{"compound": "gallium on AlGaAs2(110)", "method": "r2SCAN meta-GGA", "interface energy [J/m²]": 0.675}
{"compound": "hafnium digermanide on silicon(110)", "method": "r2SCAN meta-GGA", "interface energy [J/m²]": 0.609}
{"compound": "lead on InAlAs2(001)", "method": "r2SCAN meta-GGA", "interface energy [J/m²]": 0.507}
{"compound": "lutetium monosilicide on germanium(110)", "method": "r2SCAN meta-GGA", "interface energy [J/m²]": 0.313}
{"compound": "rhenium on InGaAs2(110)", "method": "r2SCAN meta-GGA", "interface energy [J/m²]": 1.30}
{"compound": "samarium on cadmium selenide (000-1)", "method": "r2SCAN meta-GGA", "interface energy [J/m²]": -2.67}
{"compound": "ZrSi2 on Ga2AsP(001)", "method": "r2SCAN meta-GGA", "interface energy [J/m²]": -0.298}
{"compound": "platinum on zinc telluride (001)", "method": "r2SCAN meta-GGA", "interface energy [J/m²]": 0.288}